| Compound | Space group | System | Method | Remark | Result |
|---|---|---|---|---|---|
| trigonal Bi2Mn(TeO6)(SeO4)2 | P-31c | (0001) facet | r2SCAN+rVV10 | - | ionization potential (semilocal DFT) 9.42 eV; electron affinity χ from a semilocal functional 7.42 eV |
| monoclinic rubidium manganese tungsten oxide (Rb6MnW2O12) | C2/m | - | r2SCAN+U | - | weight fraction released as O2 in the first step 1.0 % |
| hexagonal zinc rhenium nitride (ZnRe3N6) | P6_3/mcm | (11-25) facet | r²SCAN | - | specific surface energy 1.33 J/m² |
| monoclinic AgIn(SO4)2 | C2/m | start: r²SCAN | GW (G0W0@r2SCAN) | - | calculated Eg 5.84 eV |
| triclinic zinc molybdenum technetium oxide (Zn7Mo16TcO56) | P1 | - | r²SCAN | - | E_form -1.94 eV/atom |
| Ba4La2Fe3GaO12F2 | Pmma | - | r2SCAN+U | the magnetic order is undecided | max. atomic moment 3.93 Bohr magnetons; Js 0.00 T; energy gain of the FM state over the most stable alternative spin configuration -181 meV per magnetic atom |
| monoclinic Li4Sr3Si2N6 | Cm | - | HSE | - | calculated Eg 3.64 eV |
| monoclinic indium tin iodide (InSnI4) | Pm | - | r²SCAN | - | calculated Eg 1.80 eV |